First-principles data

Within DFT (PBEsol), B19 MoRh is found to have a lowest q = 0 optical phonon frequency ν_opt (minus sign if imaginary) of 82.27 cm⁻¹. CsRb2PF6 (R3) was studied in HSE06 hybrid DFT, where its lowest q = 0 optical phonon frequency ν_opt (minus sign if imaginary) equals 50.03 cm⁻¹. WPt5 (P-62m) (at p = 1.5 GPa) was studied in DFT (PBEsol), where its lowest q = 0 optical phonon frequency ν_opt (minus sign if imaginary) equals 81.12 cm⁻¹. Ta5Rh (C2/m) was studied in r2SCAN meta-GGA, where its lowest q = 0 optical phonon frequency ν_opt (minus sign if imaginary) equals 113.9 cm⁻¹. Within DFT (PBEsol), Mg4ZnS5 (I4/m) is found to have a lowest q = 0 optical phonon frequency ν_opt (minus sign if imaginary) of 44.45 cm⁻¹, an ε_∞ (isotropic average) of 6.290, a long-wavelength index of refraction (isotropic average) of 2.508 and a Δn (n_e − n_o) of 0.024. Within DFT (PBEsol), CsKS (P4/nmm) is found to have a lowest q = 0 optical phonon frequency ν_opt (minus sign if imaginary) of 44.55 cm⁻¹, an ε_∞ (isotropic average) of 3.759, a long-wavelength index of refraction (isotropic average) of 1.939 and a Δn (n_e − n_o) of 0.065. Within DFT (PBEsol), SrPdH2 (R-3m) (on the lattice of BaPdH2) is found to have a lowest q = 0 optical phonon frequency ν_opt (minus sign if imaginary) of 69.89 cm⁻¹. Pd3PtIn4 (Pm) was studied in DFT (PBEsol), where its lowest q = 0 optical phonon frequency ν_opt (minus sign if imaginary) equals 63.19 cm⁻¹.